Crystal  Symmetry  Method  Result
Ru2Co3Ag  P4/mmm  r2SCAN+SOC  net magnetic moment 1.06 μB per atom
In3GaAlP5  Cm  DD-RSH-CAM  theoretical smallest direct gap 1.982 eV